Calculations on a neutral nitrogen vacancy (site 1 of 2) in trigonal TaWN in P31m, No. 157 (27-site supercell) with MS-PBEl yield a density of states N(E) averaged over approximately E_F ± 0.4 eV of 0.487 states/eV per atom.
Calculations on a neutral gold vacancy (site 4 of 4) in trigonal Au4In3Sb3 in P3m1, No. 156 (30-atom host supercell, chemical potentials taken from the elemental phases) with PET-MAD-S 1.6 (machine-learned potential) yield an energy of formation of 0.26 eV.
Calculations on a (11-20)-oriented surface of rhombohedral InGa3P3As in R3m, No. 160 (film thickness 5.9 Å) with hybrid DFT (HSE06) yield a surface energy of 0.72 J/m^2.
With DFT (r2SCAN), we obtain for a neutral nitrogen vacancy (site 5 of 6) in monoclinic Ga3AlB4N8 in Cm, No. 8 (32-site supercell) a calculated widest gap in the density of states around E_F of 1.679 eV and a calculated E_gap (HOMO-LUMO) of 0.568 eV.